Simulation summary

## Au2Al2S2TeSe [P1, No. 1]
TASK results
electron effective mass m*: 0.54 m0

## HfSSe [P21/m, No. 11]
HSE06 results
calculated Eg (direct): 1.612 eV

## Ba6MgZnO8 [R32]
MACE-MPA-0 (machine-learned potential) results
average volume per atom: 20 Å^3/atom

## Na2CdSiS3Te [Cm, No. 8]
HSE06 results
remark: without LO-TO splitting
maximum zone-center phonon frequency (no LO-TO splitting): 546 1/cm